DFT results

With HSE06, we obtain for Rh2Ir5Pt (space group C222) an atomic volume of 14.0 Å³ per atom.
With HSE06, we obtain for S_O in Sr2Ti2AsSbOF2 (space group I4mm) (sublattice concentration 1/4) (remark: doubtful: the cell isn't fully relaxed) a ΔE_sub of 2.89 eV.
Calculations on a Sc2InN(001) slab (space group Cmcm) (11.2 Å thick) with PBEsol yield a work function of 3.39 eV.
Calculations on Pb_Al in ordered AlP0.25As0.25Sb0.5 (space group I-4) (sublattice concentration 1/16) with HSE06 yield a calculated largest energy gap near the Fermi level of 0.693 eV and a calculated energy of the lowest unoccupied state relative to the highest occupied state of 0.000 eV.
Calculations on ordered Sn0.25Ge1.75Te (space group Cm) with LDA (remark: doubtful: it includes the strain energy of another functional's geometry) yield a formation energy of 0.08 eV atom⁻¹.
With AM05, we obtain for Y substituting for Sc in C15 ScAl2 (space group Fd-3m) (1 in 8) a DOS within ~0.4 eV of EF of 0.553 states/eV per atom.
With BEEF-vdW, we obtain for Pb substituting for Ti (site 1 of 2) in Ti4ZnInO2 (space group P-6m2) (1 in 16) a DOS within ~0.4 eV of EF of 0.668 states/eV per atom.
With r2SCAN, we obtain for HfIrSn (space group Pnma) a DOS within ~0.4 eV of EF of 0.440 states/eV per atom.